DFT results

IGZO [P2/m], N_{O} defect, Ga and Zn ordered in rows, charge +1, spin 1, on the O site with 2 Ga and 2 Zn at a mean 1.99 Å, about Cs symmetry, nucleus: N with 1 Ga at 1.95 Å and 2 Zn at 2.04 to 2.05 Å, part of the defect and with the most spin by r2SCAN on HSE06 geometries (remark: this charge is never the stable one) → quadrupolar coupling constant CQ for nitrogen-14 -4.32 MHz, N↑ − N↓ in the atom's Voronoi cell 1.378 electrons
Si(OH)-Si + OH⁻ reaction in water (Si–Si cleavage below the dimer, H-capped Si9 cluster of Si(100)), microsolvated by 3 extra waters, 1 mol/L etchant, associative route by PBE0-D3(BJ)/SMD//B3LYP-D4 (remark: this method missed its lab check; the change with temperature is unreliable) → log10 of the Eyring rate constant per bond (s⁻¹) at 80 °C and 1 M etchant 3.8
amorphous InGaZnO_x (In/Ga/Zn molar ratio 1/3/6), Zn atom (neighbours O at 1.90, 1.90, 2.04 and 2.19 Å; nearest metal Ga at 2.82 Å; 2.99 Å from the defect) at interstitial H (charge +1; as a hydroxyl; nearest metals Zn at 2.5 Å, Zn at 2.5 Å, In at 2.7 Å, Ga at 2.9 Å and Zn at 3.0 Å) by r2SCAN ΔSCF (remark: not checked against measurements; a learned potential made the glass; the structure isn't a minimum in HSE06; without the cell's charged background, about 0.2 eV higher per unit of positive charge) → Zn 2p core-level shift (CLS) from the mean Zn binding energy in the pristine film 0.30 eV
(100) silicon substrate, originally bare with buckled dimers in a p(2×2) pattern, that has taken up 6.8 × 10¹⁴ F atoms cm⁻², recoil ejection of F from the surface, outward normal impulse on an outermost fluorine atom bound to 1 surface silicon atom, 1.18 nm² simulation cell at 0 K by r2SCAN molecular dynamics (remark: not checked against measurements) → outward E_kin of F after escape (estimate for 6.918 eV recoil) 0.18 eV, outward E_kin of F after escape (estimate for 8.305 eV recoil) 1.87 eV
NH2/NH3-terminated AlN(0001) (75%/25% of top-layer Al sites) after N-H* + MoOCl4 → N-MoOCl3* + HCl, reaction MoOCl3* + H2 → MoHOCl2* + HCl, 1.00 nm² supercell by HSE06-D3(BJ)//r2SCAN+rVV10 (remark: not checked against measurements; the polar slab has an unscreened field; the precursor's own reaction is doubtful; the reference surface relaxed to a lower form) → ΔE‡ (from the adsorbed state) 0.95 eV, ΔETS (vs. separated reactants) 0.86 eV, ΔE, separated reactants → adsorbed products 0.77 eV, ΔE, separated reactants → separated products 1.24 eV, reaction energy for desorption of the gaseous product 0.47 eV
rutile germania [P4_2/mnm], Y_{Ge} defect, defects of charge -1 at 1×10²⁰ cm⁻³, no scattering by free electrons or holes, mean over crystal directions by HSE06 (partly with r2SCAN force constants) + T-matrix and Boltzmann transport (remark: the same calculation in r2SCAN missed its lab check on dopants that give free carriers; the defect's scattering is probably a little low) → lattice thermal conductivity (T = 300 K, boundary mean free path Λb = 20 nm) 12.7 W/mK, lattice thermal conductivity (T = 300 K, boundary mean free path Λb = 100 nm) 21.3 W/mK, lattice thermal conductivity (T = 300 K, boundary mean free path Λb = 1000 nm) 31.3 W/mK
vapor-phase SnH2(CF3) splitting into neutral SnH2 and CF3 fragments by B2GP-PLYP-D3(BJ)//ωB97X-D3(BJ) (remark: not checked against measurements) → bond dissociation energy at 0 K 1.60 eV
Er-doped tetragonal (P42/nmc) ZrO2 with Er on 6.25% of cation sites and compensating vacancies on 1.56% of O sites, Zr30Er2O63 SQS supercell, one configuration, matched to the polar phase's (111) plane at +2% biaxial strain, own lowest-energy orientation by r2SCAN (remark: not checked against measurements; the tetragonal cell is distorted, and is tetragonal only on average) → short lattice constant of the pseudocubic cell 5.136 Å, bpc (apc ≤ bpc ≤ cpc) 5.152 Å, longest edge of the pseudocubic cell 5.260 Å
F-terminated β-Ga2O3(010) (11.6 F/nm²), vacancy left by removing a top Ga atom (originally bonded to 3 F and 2 O) and 3 F, 1.37 nm² surface cell by r2SCAN+rVV10 (remark: not checked against measurements; the surface is metastable, as it has a lower form) → change in energy once the other metal atoms can change sites -1.22 eV
CH(ads) → C(ads) + H(ads) on Ir(211) by harmonic transition-state theory on r2SCAN+rVV10//rev-vdW-DF2 (remark: the same calculation in rev-vdW-DF2 missed its lab check on barriers) → log10 of the forward rate coefficient in s⁻¹ at 200 °C 4.9, log10 of the forward rate coefficient in s⁻¹ at 300 °C 6.4, log10 of the forward rate coefficient in s⁻¹ at 400 °C 7.5, log10 kb (s⁻¹ per site, unit coverages) at 300 °C 4.9
TiN(001)/m-HfO2(010)/TiN(001) (+3.7 O/nm²), O atom (bonded to 3 Hf at 2.00 to 2.18 Å; 4.3 Å into the monoclinic HfO2(010) from the electrode's outer plane) in a stack by r2SCAN (remark: one small model of the interface) → topological (Bader) charge of O in the ground state -1.32 e, number of screening electrons drawn onto the core-hole atom in states within roughly 1 eV of the Fermi energy 0.00
scandium trialuminide [Pm-3m], silicon on an aluminum site at an antiphase domain boundary lying on (111), R = 1/2[1-10] by RPBE on rescaled r2SCAN geometries (VASP) (remark: not checked against measurements) → ΔE_seg (site adjacent to the fault plane, nearest position, negative = segregation favored) -0.127 eV
Ge vacancy near the interface of pseudomorphic Si0.75Ge0.25 on Si(001), Si0.75Ge0.25 side of interface 1, d = 3.4 Å, NN = 2 Ge + 2 Si by HSE06 (remark: one site in one model; includes a wider rearrangement of the stack; this method missed its lab check) → thermodynamic charge-state transition energy (-1/-2) from the top of the silicon valence band 0.92 eV, distance of the (-1/-2) trap level below EC of Si 0.21 eV
aqueous Ge–H oxidation of Ge, modeled by the cluster GeH(GeH3)F-H, with HO2⁻ as the oxidizing agent, explicit solvation by 3 extra waters, 1 molar etchant, oxidation in more than one elementary step by r2SCAN-D4/SMD//B3LYP-D4 (remark: this method missed its lab check; ωB97M-V's barriers for Ge and SiGe are far above those from measured etch rates) → largest free energy barrier at 25 °C measured from the reactants or any preceding minimum 67.9 kJ/mol, log10 of the Eyring rate constant per bond (s⁻¹) at 25 °C and 1 M etchant 0.9
rutile titanium dioxide [P4_2/mnm], Fe_{Ti} defect, charge +2, spin 2, about Cs symmetry, nucleus: O with 3 Ti at 1.94 to 1.98 Å, 4.14 Å from the atom with the most spin, mean of 2 alike by HSE06 → ¹⁷O principal hyperfine coupling constant (smallest in magnitude) 0.00 MHz, principal component of A(¹⁷O) with the second-largest magnitude -0.06 MHz, largest-magnitude principal value of the ¹⁷O hyperfine tensor -2.76 MHz, core-polarization contribution to the ¹⁷O isotropic hyperfine coupling constant 0.64 MHz
single-layer α-In2Se3, at -1% biaxial strain, in a form with sixfold metals and the middle anion moved along a lattice vector, on the polar form's lattice by LDA (remark: not checked against measurements) → ΔE_tot w.r.t. the polar polymorph -44.05 meV per 5-atom cell